Compound & Symmetry & System & Method & Remark & Result \\
\hline
ZrTaV2Ge2 & P4mm & - & GGA-PBEsol & - & electronic density of states near the Fermi level (within about 0.2 eV) 0.428 states/eV per atom; Hill-averaged shear modulus G$_H$ 66.31 GPa; Young's modulus (Voigt–Reuss–Hill average) 177.6 GPa; elastic constant C$_{11}$ 229.8 GPa; elastic constant C$_{12}$ 208.2 GPa; elastic constant C$_{13}$ 106.2 GPa \\
cubic MnCrNb$_2$ & No. 225 & on the lattice of Nb2CrRu & r2SCAN+rVV10 & - & electronic density of states near the Fermi level (within about 0.2 eV) 0.555 states/eV per atom; spin polarization ratio near the Fermi energy -63.37 %; maximum local spin moment 1.053 μB \\
tetragonal Fe$_2$CaSi$_2$ & No. 139 & +2% uniaxial strain along [100], other dimensions held & r²SCAN & - & electronic density of states near the Fermi level (within about 0.2 eV) 0.505 states/eV per atom; spin polarization ratio near the Fermi energy 17.81 %; maximum local spin moment 2.348 μB; strain energy per atom 2.466 meV/atom; stress along the uniaxial loading direction (positive for tension) 2.471 GPa \\
Zr4GeSi & I422 & - & HSE & - & electronic density of states near the Fermi level (within about 0.2 eV) 0.394 states/eV per atom \\
cubic IrMoNbZr & No. 216 & - & HSE & - & electronic density of states near the Fermi level (within about 0.2 eV) 0.284 states/eV per atom; mean magnitude of the group velocity on the Fermi surface 4.174 10⁵ m/s; Hill-averaged shear modulus G$_H$ 111.7 GPa; Young's modulus (Voigt–Reuss–Hill average) 288.4 GPa; elastic constant C$_{11}$ 445.0 GPa; elastic constant C$_{12}$ 122.8 GPa \\
monoclinic Pd$_2$ScMg$_2$ & No. 12 & +0.8% uniaxial strain along [001] & GGA-PBEsol & - & electronic density of states near the Fermi level (within about 0.2 eV) 0.489 states/eV per atom; strain energy per atom 0.163 meV/atom; stress along the uniaxial loading direction (positive for tension) 0.069 GPa \\
tetragonal VTiC & No. 129 & on the lattice of TiVN & GGA-PBEsol & - & electronic density of states near the Fermi level (within about 0.2 eV) 0.749 states/eV per atom; isotropically averaged Drude plasma energy 4.556 eV; in-plane Drude plasma frequency 4.793 eV; intraband plasma frequency ω$_p$ (E ∥ c) 4.041 eV; directionally averaged resistivity–mean free path product 8.184 10⁻¹⁶ Ω m²; resistivity–mean free path product in the basal plane 7.392 10⁻¹⁶ Ω m² \\
tetragonal ZnPd$_2$MgCa & No. 119 & - & AM05 & - & electronic density of states near the Fermi level (within about 0.2 eV) 0.350 states/eV per atom \\
orthorhombic GaCr & No. 63 & - & HSE12s & doubtful: it relaxed to a cell whose proportions differ from the given one's by over 8% & electronic density of states near the Fermi level (within about 0.2 eV) 0.293 states/eV per atom; spin polarization ratio near the Fermi energy 8.35 %; maximum local spin moment 4.105 μB \\
rhombohedral AlTi$_2$C & No. 166 & -0.5% biaxial strain in the (11-20) plane & r²SCAN & - & electronic density of states near the Fermi level (within about 0.2 eV) 0.324 states/eV per atom; mean magnitude of the group velocity on the Fermi surface 4.377 10⁵ m/s; strain energy per atom 0.749 meV/atom; average in-plane stress (tensile positive) -1.706 GPa \\
rhombohedral GaTi$_2$N & No. 160 & - & HSE & - & electronic density of states near the Fermi level (within about 0.2 eV) 0.333 states/eV per atom; mean magnitude of the group velocity on the Fermi surface 4.635 10⁵ m/s \\
monoclinic PtSnVSe$_6$ & No. 8 & - & r2SCAN+D3(BJ) & - & electronic density of states near the Fermi level (within about 0.2 eV) 0.398 states/eV per atom; spin polarization ratio near the Fermi energy 54.39 %; maximum local spin moment 1.591 μB \\
TiIrPdCu & F-43m & - & rMS-RPBEl & - & electronic density of states near the Fermi level (within about 0.2 eV) 0.311 states/eV per atom; mean magnitude of the group velocity on the Fermi surface 4.094 10⁵ m/s \\
monoclinic Au$_5$Ge & No. 12 & - & HSE & doubtful: it relaxed to a cell whose proportions differ from the given one's by over 8% & electronic density of states near the Fermi level (within about 0.2 eV) 0.267 states/eV per atom \\
HfSe & P-6m2 & - & GGA-PBEsol & - & electronic density of states near the Fermi level (within about 0.2 eV) 0.077 states/eV per atom; Hill-averaged shear modulus G$_H$ 85.17 GPa; Young's modulus (Voigt–Reuss–Hill average) 213.0 GPa; elastic constant C$_{11}$ 208.6 GPa; elastic constant C$_{12}$ 87.59 GPa; elastic constant C$_{13}$ 111.5 GPa \\
rhombohedral ZnMn$_2$Y & No. 160 & - & BEEF-vdW & - & electronic density of states near the Fermi level (within about 0.2 eV) 0.847 states/eV per atom; mean magnitude of the group velocity on the Fermi surface 2.359 10⁵ m/s; maximum local spin moment 0.000 μB \\
orthorhombic Ta$_2$HfC$_2$ & No. 71 & - & GGA-PBEsol & - & electronic density of states near the Fermi level (within about 0.2 eV) 0.297 states/eV per atom; Hill-averaged shear modulus G$_H$ 144.6 GPa; Young's modulus (Voigt–Reuss–Hill average) 358.6 GPa; polycrystalline Poisson's ratio ν (Hill average) 0.240; polycrystalline longitudinal elastic wave velocity v$_l$ 5.508 km s⁻¹; transverse elastic wave velocity in the polycrystal 3.222 km s⁻¹ \\
tetragonal SnGe$_3$ & No. 115 & +2.25% shear strain between [110] and [001] & r2SCAN-L & - & electronic density of states near the Fermi level (within about 0.2 eV) 0.041 states/eV per atom \\
rhombohedral AgNiIrBa & No. 160 & - & r²SCAN & - & electronic density of states near the Fermi level (within about 0.2 eV) 0.638 states/eV per atom; mean magnitude of the group velocity on the Fermi surface 2.574 10⁵ m/s; isotropically averaged Drude plasma energy 2.597 eV; in-plane Drude plasma frequency 2.871 eV; intraband plasma frequency ω$_p$ (E ∥ c) 1.938 eV; directionally averaged resistivity–mean free path product 28.01 10⁻¹⁶ Ω m² \\
monoclinic Au$_5$Pt & No. 12 & at 8 GPa & HSE12 & - & electronic density of states near the Fermi level (within about 0.2 eV) 0.232 states/eV per atom \\
MnCo2Zn4 & R-3m & - & r²SCAN & - & electronic density of states near the Fermi level (within about 0.2 eV) 0.409 states/eV per atom; spin polarization ratio near the Fermi energy -17.40 %; maximum local spin moment 3.582 μB \\
tetragonal Fe$_2$Pt$_5$Ni & No. 139 & - & LDA+SOC & - & electronic density of states near the Fermi level (within about 0.2 eV) 1.200 states/eV per atom; maximum local spin moment 3.006 μB; largest single-atom μ$_{orb}$ (magnitude) 0.084 μB \\
tetragonal CuAuSrSi$_2$ & No. 119 & +1.6% uniaxial strain along [001], other dimensions held & GGA-PBEsol & - & electronic density of states near the Fermi level (within about 0.2 eV) 0.312 states/eV per atom; strain energy per atom 2.485 meV/atom; stress along the uniaxial loading direction (positive for tension) 2.699 GPa \\
L12 Pd$_3$Cr & - & - & r2SCAN+SOC & not the ground state & electronic density of states near the Fermi level (within about 0.2 eV) 1.399 states/eV per atom; maximum local spin moment 3.459 μB; largest single-atom μ$_{orb}$ (magnitude) 0.039 μB \\